r2SCAN+rVV10 run on CsRh2Si2 (#139) finished: width of the hyperbolic range of photon energy = 0.00 eV, chroma C* = 5, lightness L* = 69, redness a* = -3, yellowness b* = 3, least plasma energy over polarisations = 1.85 eV
DFT (r2SCAN) run on Y2AlGe2 (#127) finished: width of the hyperbolic range of photon energy = 0.00 eV, lightness L* = 79, least plasma energy over polarisations = 3.03 eV, share of sunlight that a flat surface absorbs = 47 %, plasmonic quality −ε1/ε2 at 800 nm = 0.00, reflectance at 800 nm = 49 %
DFT (r2SCAN) run on Mo2ReSiC (#63) finished: width of the hyperbolic range of photon energy = 0.00 eV, chroma C* = 4, lightness L* = 80, redness a* = 0.00, yellowness b* = 4, least plasma energy over polarisations = 2.76 eV
r2SCAN+rVV10 run on Zr2S (#194) finished: width of the hyperbolic range of photon energy = 0.00 eV, chroma C* = 9, lightness L* = 77, redness a* = -2, yellowness b* = 9, least plasma energy over polarisations = 2.69 eV
r2SCAN+rVV10 run on RbC4H (#166) finished: width of the hyperbolic range of photon energy = 0.17 eV, chroma C* = 1, lightness L* = 42, redness a* = 1, yellowness b* = 0.00, share of sunlight that a flat surface absorbs = 85 %
DFT (r2SCAN) run on Lu5SbTe4 (#166) finished: width of the hyperbolic range of photon energy = 0.00 eV, chroma C* = 7, lightness L* = 58, redness a* = 1, yellowness b* = 7, least plasma energy over polarisations = 4.90 eV
DFT (r2SCAN) run on LiCdGa (#194) finished: width of the hyperbolic range of photon energy = 0.00 eV, chroma C* = 1, lightness L* = 86, redness a* = -1, yellowness b* = -1, least plasma energy over polarisations = 5.90 eV
DFT (r2SCAN) run on Li13Sn5 (#164) finished: width of the hyperbolic range of photon energy = 0.00 eV, chroma C* = 8, lightness L* = 64, redness a* = 5, yellowness b* = -7, least plasma energy over polarisations = 2.85 eV
DFT (r2SCAN) run on Nb3Si2 (P4/mbm) finished: width of the hyperbolic range of photon energy = 0.00 eV, chroma C* = 5, lightness L* = 77, redness a* = 2, yellowness b* = 4, least plasma energy over polarisations = 3.04 eV
r2SCAN+rVV10 run on KBi2Po2 (#166) finished: width of the hyperbolic range of photon energy = 0.41 eV, chroma C* = 13, lightness L* = 71, redness a* = -5, yellowness b* = -12, least plasma energy over polarisations = 0.93 eV
DFT (r2SCAN) run on TiSnSb (Fddd) finished: width of the hyperbolic range of photon energy = 0.00 eV, chroma C* = 2, lightness L* = 78, redness a* = 0.00, yellowness b* = 2, least plasma energy over polarisations = 2.78 eV
DFT (r2SCAN) run on SrGa (Pm-3m) finished: width of the hyperbolic range of photon energy = 0.00 eV, chroma C* = 9, lightness L* = 80, redness a* = 7, yellowness b* = -6, share of sunlight that a flat surface absorbs = 33 %
r2SCAN+rVV10 run on Ca2Pb (#194) finished: width of the hyperbolic range of photon energy = 0.00 eV, chroma C* = 8, lightness L* = 82, redness a* = -6, yellowness b* = 5, least plasma energy over polarisations = 1.48 eV
DFT (r2SCAN) run on antiperovskite Sc3InC finished: width of the hyperbolic range of photon energy = 0.00 eV, chroma C* = 9, lightness L* = 74, redness a* = -1, yellowness b* = -9, share of sunlight that a flat surface absorbs = 54 %
DFT (r2SCAN) run on AcSbTe (Cmce) finished: width of the hyperbolic range of photon energy = 1.18 eV, chroma C* = 15, lightness L* = 61, redness a* = 14, yellowness b* = 4, share of sunlight that a flat surface absorbs = 55 %
DFT (r2SCAN) run on BaIn4P (#63) finished: width of the hyperbolic range of photon energy = 0.42 eV, chroma C* = 2, lightness L* = 87, redness a* = 0.00, yellowness b* = 2, least plasma energy over polarisations = 1.75 eV